First-principles data

Calculations on CsMn2Bi2 (I4/mmm) with BLYP (remark: not the ground state) yield a DOS within ~0.2 eV of EF of 0.958 states/eV per atom, an electron spin polarization in an energy window around EF of -15.69 % and a largest local spin magnetic moment μ_spin of 3.845 Bohr magnetons.

With BLYP, we obtain for V₂Ir₃Cu₃ (P4̄m2) a DOS within ~0.2 eV of EF of 0.844 states/eV per atom, an electron spin polarization in an energy window around EF of 50.23 % and a largest local spin magnetic moment μ_spin of 1.078 Bohr magnetons.

Calculations on RbGaCuAs₂ (P4̄m2) with MS2 (remark: doubtful) yield a DOS within ~0.2 eV of EF of 0.190 states/eV per atom.

Calculations on Co₂FeMg (P4/mmm) with PBE yield a DOS within ~0.2 eV of EF of 0.876 states/eV per atom, a Fermi velocity averaged over the Fermi surface of 2.266 10⁵ m/s, an electron spin polarization in an energy window around EF of -39.91 % and a largest local spin magnetic moment μ_spin of 2.623 Bohr magnetons.

Calculations on Cu₂GaAl₂ (P3m1) (under an applied pressure of 8 GPa) with LDA (VWN) yield a DOS within ~0.2 eV of EF of 0.269 states/eV per atom.

With r2SCAN, we obtain for TlIn₂ (P6/mmm) (in the TlBi₂ lattice) (remark: doubtful) a DOS within ~0.2 eV of EF of 0.523 states/eV per atom and a Fermi velocity averaged over the Fermi surface of 8.813 10⁵ m/s.

Calculations on Ni₂PdIn₃ (Cmmm) (ε_biax = +3% in the (001) plane) with r2SCAN yield a DOS within ~0.2 eV of EF of 0.522 states/eV per atom, an E_strained − E_unstrained of 22.12 meV per atom and a ⟨σ∥⟩ (tension positive) of 5.855 GPa.

With PBE, we obtain for VNiGeSi (Pmn2₁) a DOS within ~0.2 eV of EF of 0.480 states/eV per atom, an electron spin polarization in an energy window around EF of -13.28 % and a largest local spin magnetic moment μ_spin of 0.687 Bohr magnetons.

Calculations on HfZr (P6̄m2) with r2SCAN yield a DOS within ~0.2 eV of EF of 0.764 states/eV per atom and a Fermi velocity averaged over the Fermi surface of 3.881 10⁵ m/s.

With PBEsol+SOC, we obtain for TaNbP₂ (P6̄m2) (ε_biax = +1.5% in the (0001) plane) (remark: doubtful) a DOS within ~0.2 eV of EF of 0.204 states/eV per atom.

With PBEsol, we obtain for NbVC (P3m1) (+1.5% biaxial strain in the (11-20) plane) a DOS within ~0.2 eV of EF of 0.571 states/eV per atom, an E_strained − E_unstrained of 7.514 meV per atom and a ⟨σ∥⟩ (tension positive) of 6.612 GPa.

Calculations on MnFe₃B₄ (Pm) (ε_biax = +1% in the (001) plane) with PBE yield a DOS within ~0.2 eV of EF of 0.605 states/eV per atom, an electron spin polarization in an energy window around EF of -67.43 % and a largest local spin magnetic moment μ_spin of 1.674 Bohr magnetons.

With PBEsol, we obtain for TiN (P6₃/mmc) (+1% axial strain in the [112̄0] direction) a DOS within ~0.2 eV of EF of 0.558 states/eV per atom, an E_strained − E_unstrained of 1.264 meV per atom and a uniaxial stress (tension positive) of 4.562 GPa.

Calculations on Hf₄AlGeC₂ (P6̄m2) (in the Ti₄AlGeC₂ lattice) with LDA yield a DOS within ~0.2 eV of EF of 0.348 states/eV per atom.

Calculations on WCrB₈ (C2/m) (ε_biax = +1.6% in the (010) plane) with WC yield a DOS within ~0.2 eV of EF of 0.106 states/eV per atom.

Calculations on Ir2PtPdSi4 (Pm) with PBEsol yield a DOS within ~0.2 eV of EF of 0.169 states/eV per atom.

Calculations on CrB (Pnma) with MS2 yield a DOS within ~0.2 eV of EF of 0.688 states/eV per atom.

Calculations on TiVMoN₃ (P3m1) (under an applied pressure of 2 GPa) with LDA yield a DOS within ~0.2 eV of EF of 0.501 states/eV per atom.

Calculations on Heusler FeCo₂In with r2SCAN (remark: doubtful) yield a DOS within ~0.2 eV of EF of 0.527 states/eV per atom and an electron spin polarization in an energy window around EF of -36.45 %.

Calculations on Nb2VN3 (P-6m2) with r2SCAN yield a DOS within ~0.2 eV of EF of 0.115 states/eV per atom.

With PBEsol, we obtain for MnNi2Al (Fm-3m) (+3% uniaxial strain along [001]) a DOS within ~0.2 eV of EF of 0.678 states/eV per atom, a Fermi velocity averaged over the Fermi surface of 4.168 10⁵ m/s, an electron spin polarization in an energy window around EF of -35.01 %, a largest local spin magnetic moment μ_spin of 3.192 Bohr magnetons, an E_strained − E_unstrained of 1.067 meV per atom and a uniaxial stress (tension positive) of 0.783 GPa.

Calculations on GaVCGe (P3m1) (under an applied pressure of 3 GPa) with revPBE yield a DOS within ~0.2 eV of EF of 0.614 states/eV per atom and an electron spin polarization in an energy window around EF of -9.41 %.

With LDA, we obtain for LiAgFeTe₂ (C2/m) (under an applied pressure of 3 GPa) (remark: not the ground state) a DOS within ~0.2 eV of EF of 1.024 states/eV per atom, an electron spin polarization in an energy window around EF of -70.44 % and a largest local spin magnetic moment μ_spin of 2.667 Bohr magnetons.

Calculations on Zr₂CTl (P6₃/mmc) with PBEsol yield a DOS within ~0.2 eV of EF of 0.307 states/eV per atom, a shear modulus (VRH average) of 82.66 GPa, a Hill Young's modulus EH of 204.2 GPa, a single-crystal elastic constant C11 of 264.9 GPa, a single-crystal elastic constant C12 of 72.04 GPa and a single-crystal elastic constant C13 of 64.50 GPa.

With PBE, we obtain for PbSnCTe (R3m) (+2% uniaxial strain along [11-20]) a DOS within ~0.2 eV of EF of 0.326 states/eV per atom.

With PBE, we obtain for Co₂AgAl (P6̄m2) a DOS within ~0.2 eV of EF of 1.122 states/eV per atom, a Fermi velocity averaged over the Fermi surface of 2.216 10⁵ m/s, an electron spin polarization in an energy window around EF of -52.06 %, a largest local spin magnetic moment μ_spin of 1.096 Bohr magnetons, an isotropically averaged Drude plasma energy of 4.762 eV and a basal-plane Drude plasma energy ħω_p of 4.742 eV.

With PBEsol, we obtain for IrPdSi₂ (Pmn2₁) (ε_biax = -3% in the (001) plane) a DOS within ~0.2 eV of EF of 0.191 states/eV per atom, an E_strained − E_unstrained of 30.25 meV per atom and a ⟨σ∥⟩ (tension positive) of -11.55 GPa.

Calculations on Pt2Sb3 (P63/mmc) with LDA (remark: doubtful) yield a DOS within ~0.2 eV of EF of 0.583 states/eV per atom.

With WC, we obtain for Mg₂Al₅ (I4/mmm) (+2.4% strain along [110], no Poisson relaxation) a DOS within ~0.2 eV of EF of 0.391 states/eV per atom.

With PBE+D3(BJ), we obtain for GaS (F4̄3m) a DOS within ~0.2 eV of EF of 0.778 states/eV per atom, a Fermi velocity averaged over the Fermi surface of 3.774 10⁵ m/s and a total energy with respect to the R3̄m structure of 461.5 meV per atom.

Calculations on Sr2CuO2Br2 (I4/mmm) (+2.4% biaxial strain in the (100) plane) with PBE+D3(BJ) yield a DOS within ~0.2 eV of EF of 0.135 states/eV per atom, an E_strained − E_unstrained of 4.783 meV per atom and a ⟨σ∥⟩ (tension positive) of 1.740 GPa.

Calculations on a sheet of WTe2 with PBE yield a DOS within ~0.2 eV of EF of 0.157 states/eV per atom.